Simulation summary

With ωB97X-D3(BJ), we obtain for gaseous InH⁻ (doublet, anion of: indium monohydride) a zero-point energy of 0.081 eV and a harmonic wavenumber of 1307 cm-1.
Calculations on gaseous MoOCl2⁻ (doublet, anion of: dichlorooxomolybdenum) with ωB97X-D3(BJ) yield a zero-point energy of 0.135 eV.
Calculations on gaseous Ru(NMe2)2⁺ (doublet, cation of: bis(dimethylamido)ruthenium) with ωB97X-D3(BJ) yield a zero-point energy of 4.497 eV.
With ωB97X-D3(BJ), we obtain for gaseous YHEt2 (name: diethylhydridoyttrium) a zero-point energy of 3.532 eV.
Calculations on gaseous SnF2(NH2)2⁺ (doublet, cation of: diamidodifluorotin) with ωB97X-D3(BJ) yield a zero-point energy of 1.463 eV.
Calculations on gaseous SeO2F2⁺ (doublet, cation of: difluorodioxoselenium) with ωB97X-D3(BJ) yield a zero-point energy of 0.305 eV, a lowest harmonic wavenumber of 209 cm-1 and a highest harmonic wavenumber of 1119 cm-1.
Calculations on gaseous CCl (name: chloromethylidyne radical) with ωB97X-D3(BJ) yield a zero-point energy of 0.056 eV and a harmonic wavenumber of 900 cm-1.
Calculations on gaseous Cr(OH) (name: hydroxochromium) with ωB97X-D3(BJ) yield a zero-point energy of 0.319 eV.
With ωB97X-D3(BJ), we obtain for gaseous SiMe3F (name: fluorotrimethylsilane) a zero-point energy of 3.102 eV.
Calculations on gaseous SeCl(OEt) (name: chloro(ethoxo)selenium) with ωB97X-D3(BJ) yield a zero-point energy of 1.969 eV.
Calculations on gaseous WCp2 (name: bis(cyclopentadienyl)tungsten) with ωB97X-D3(BJ) yield a zero-point energy of 4.582 eV.
Calculations on gaseous Co(SiCl3)(CO)2 (name: dicarbonyl(trichlorosilyl)cobalt) with ωB97X-D3(BJ) (remark: a ground state's spin is unsure) yield a zero-point energy of 0.584 eV.
With ωB97X-D3(BJ), we obtain for gaseous GePhCl3⁺ (doublet, cation of: trichloro(phenyl)germane) a zero-point energy of 2.545 eV.
Calculations on gaseous IrOBr⁺ (doublet, cation of: bromooxoiridium) with ωB97X-D3(BJ) yield a zero-point energy of 0.096 eV.
With ωB97X-D3(BJ), we obtain for gaseous BiMe2 (name: dimethylbismuth) a zero-point energy of 1.948 eV.
With ωB97X-D3(BJ), we obtain for gaseous Ir(SiH3)(CO)4⁺ (doublet, cation of: tetracarbonyl(silyl)iridium) a zero-point energy of 1.627 eV.
Calculations on gaseous InH2(OiPr)⁺ (doublet, cation of: dihydrido(isopropoxo)indium) with ωB97X-D3(BJ) yield a zero-point energy of 2.961 eV.
With ωB97X-D3(BJ), we obtain for gaseous NSi2H6 (name: disilylaminyl radical) a zero-point energy of 1.467 eV.
Calculations on gaseous B(OH2)⁻ (singlet, in loosely held pieces, anion of: aquaboron) with ωB97X-D3(BJ) yield a zero-point energy of 0.459 eV.
With ωB97X-D3(BJ), we obtain for gaseous GeMe3I⁺ (doublet, cation of: iodotrimethylgermane) a zero-point energy of 3.025 eV.
With ωB97X-D3(BJ), we obtain for gaseous In(NEtMe)3⁻ (doublet, anion of: tris(ethylmethylamido)indium) a zero-point energy of 8.912 eV.
Calculations on gaseous GeFI3⁻ (doublet, anion of: fluorotriiodogermane) with ωB97X-D3(BJ) yield a zero-point energy of 0.101 eV, a lowest harmonic wavenumber of 17 cm-1 and a highest harmonic wavenumber of 636 cm-1.
With ωB97X-D3(BJ), we obtain for gaseous SbFCl2⁺ (doublet, cation of: dichlorofluoroantimony) a zero-point energy of 0.123 eV.
With ωB97X-D3(BJ), we obtain for gaseous SH(NEtMe)⁺ (doublet, cation of: (ethylmethylamido)hydridosulfur) a zero-point energy of 3.299 eV.